Calculated properties

With optB88-vdW, we obtain for RbNaMg2P2 (P4mm) a Voigt–Reuss–Hill shear modulus of 15.26 GPa, a Young's modulus (Voigt–Reuss–Hill average) of 38.66 GPa, a c11 of 78.87 GPa and a c12 of 8.07 GPa.
With PET-MAD-S 1.6 (machine-learned potential), we obtain for Ca₂Pd₂SnGe₃ (Cm) a Voigt–Reuss–Hill shear modulus of 32.51 GPa, a Young's modulus (Voigt–Reuss–Hill average) of 84.38 GPa, a max. Γ phonon freq. (computed cell) of 225.8 1/cm, a ΔE_mix vs. Cmcm CaPdSn₂ and Cmcm CaPdGe₂ of 12.69 meV atom⁻¹, a Poisson's ratio ν_H in the Hill approximation of 0.298 and a longitudinal sound speed in the polycrystalline material of 4.149 km/s.
With PET-MAD-S 1.6 (machine-learned potential), we obtain for K₂N₂F (C2/m) a Voigt–Reuss–Hill shear modulus of 13.90 GPa, a Young's modulus (Voigt–Reuss–Hill average) of 35.41 GPa, a Poisson's ratio ν_H in the Hill approximation of 0.274, a longitudinal sound speed in the polycrystalline material of 4.424 km/s, a transverse sound velocity v_t of the polycrystalline aggregate of 2.470 km/s and a Debye characteristic temperature from elastic data of 311.0 K.
Calculations on Hf3TiMo2C4N2 (C2) with MACE-MPA-0 (machine-learned potential) yield a Voigt–Reuss–Hill shear modulus of 153.2 GPa, a Young's modulus (Voigt–Reuss–Hill average) of 386.4 GPa, a max. Γ phonon freq. (computed cell) of 663.5 1/cm, a Poisson's ratio ν_H in the Hill approximation of 0.262, a longitudinal sound speed in the polycrystalline material of 6.748 km/s and a transverse sound velocity v_t of the polycrystalline aggregate of 3.835 km/s.